Calculated properties

| compound | symmetry | system | method | remark | result |
|---|---|---|---|---|---|
| ordered Al0.5Ga0.5As | Cm, No. 8 | - | DFT (LDA) | - | density 4.580 g/cm³; mean distance to the nearest neighbour 2.436 Å; lattice constant a 14.78 Å; lattice constant b 3.975 Å; lattice constant c 6.875 Å; β of the conventional cell 117.7 ° |
| Sc2Ge2Se5 | P-3m1, No. 164 | - | rVV10 | - | lattice constant a 3.971 Å; lattice constant c 16.07 Å; density 4.768 g/cm³; mean distance to the nearest neighbour 2.756 Å; mean distance from Sc to its 6 nearest neighbours 2.773 Å |
| Na4SbVAs4 | I222, No. 23 | - | DFT-PBE | - | hole mass (harmonic mean over directions) 1.547 m_e; shear modulus (Hill average) 9.23 GPa; Young's modulus (Hill average) 24.78 GPa; Poisson's ratio (Hill average) 0.342; longitudinal speed of sound in a polycrystal 3.370 km/s |
| Cd4Se3Te | P3m1 | neutral Te vacancy, 32-atom cell | SCAN | - | calculated widest gap near the Fermi level 0.895 eV; calculated gap between filled and empty levels 0.895 eV |
| Sn2Ge2S3Te | Pm | - | DFT (LDA) | - | mean electron effective mass 0.34 m_e |
| Ga3As2Sb | P3m1, No. 156 | - | PBEsol+D3(BJ) | - | calculated gap between filled and empty levels 0.000 eV |
| MgZnO2 | P-6m2 | N substituting for O (next to 3 Mg and 2 Zn), 12.5% N | DFT-r2SCAN | - | net spin moment of the cell 1 μB; largest spin moment on one atom 0.378 μB |
| Ni-Cu compound Ni2Cu | P-3m1, No. 164 | (11-20) facet, slab thickness = 3.8 Å | DFT-PBE | - | work function 4.41 eV |
| zirconium niobium carbide (Zr3NbC4) | R-3m, No. 166 | - | DFT (LDA) | - | calculated band gap 0.00 eV |
| platinum arsenide (PtAs2) | P-3m1, No. 164 | (10-11) facet, slab thickness = 10.5 Å | DFT-PBE | - | work function 4.60 eV |
| Hf2TiC3 | I4/mmm | (110) surface, 6.8 Å film | DFT-r2SCAN | - | density of states within about 0.2 eV of the Fermi level 0.167 states/eV per atom |
| molybdenum rhenium selenide (MoReSe4) | Cm, No. 8 | - | rev-vdW-DF2 | - | volume 20.3 Å³/atom |
| WGeSi | Fmm2, No. 42 | - | DFT-PBE | - | calculated band gap 0.00 eV |
| Li8Se3SO16 | P1, No. 1 | - | DFT-PBE | - | mean electron effective mass 0.84 m_e |
| AuP2I | Pmma, No. 51 | - | PET-OMAD-S (machine-learned potential) | doubtful: it relaxed to a cell whose proportions differ from the given one's by over 8% | formation energy 0.06 eV/atom |
| ordered Hf0.25Ti0.75Si | Pmmm, No. 47 | - | DFT-PBE | - | volume 15.5 Å³/atom |